1. Al2SiO5 in C2/c: r2SCAN (remark: doubtful: it includes the strain energy of another functional's geometry) relative energy vs. the P-1 polymorph 82.96 meV atom⁻¹
2. eta2-AlCu in C2/m: EAM (force field) relative energy vs. the P-1 polymorph 0.00 meV atom⁻¹